Computed values

Compound & Case & Theory & Remark & E$_{seg}$ vs. the same defect in bulk Si (negative = bound) [eV] \\
\hline
diffusion of the Ge interstitial or interstitialcy along the Σ13 (510)[001] symmetric tilt grain boundary in diamond-cubic Si & charge 0 & DFT (PBEsol) & not checked against measurements & -1.40 \\